Rh3YSi2 in Cmmm | r²SCAN+rVV10 | density ρ: 8.05 g/cc | E_coh: 6.35 eV per atom | N(EF): 0.205 per eV per atom
cadmium azide in R-3m | DFT (r2SCAN) | density ρ: 3.32 g/cc | energy relative to competing phases: 601 meV per atom | E_coh: 3.67 eV per atom [expt.: Cd(N3)2 (Pbca): density 3.24 g/cm³]
BeNiLu2B8 in Amm2 | DFT (r2SCAN) | density ρ: 7.67 g/cc | energy relative to competing phases: 21 meV per atom | E_coh: 6.11 eV per atom | N(EF): 0.18 per eV per atom
Sn3TlRb2F9 in Pm | DFT (r2SCAN) | density ρ: 4.58 g/cc | E_coh: 3.93 eV per atom
HfZnF6 in P42/m | DFT (r2SCAN) | density ρ: 6.70 g/cc | energy relative to competing phases: 35 meV per atom | E_coh: 5.12 eV per atom
BaLi2GeS4 in I-42m | r²SCAN+rVV10 | density ρ: 3.28 g/cc | E_coh: 4.19 eV per atom [expt.: density 3.303 g/cm³ (tetragonal, X-ray density)]
KAs4O6Br in P6/mmm | r²SCAN+rVV10 | density ρ: 4.06 g/cc | energy relative to competing phases: -29 meV per atom | E_coh: 4.09 eV per atom
lanthanum oxytelluride in I4/mmm | r²SCAN+rVV10 | density ρ: 6.57 g/cc | energy relative to competing phases: -220 meV per atom | E_coh: 6.67 eV per atom